r2SCAN+rVV10 run on TiS3 (Cmcm) (remark: without LO-TO splitting) finished: highest optical phonon frequency at Γ = 569 cm^-1 [experiment: TiS3 (P21/m): highest zone-centre phonon = 559 cm⁻¹ (298 K, Ag mode, Raman)]
r2SCAN+U run on Mn2(PO4)Cl (Pna21) (remark: without LO-TO splitting) finished: highest optical phonon frequency at Γ = 1081 cm^-1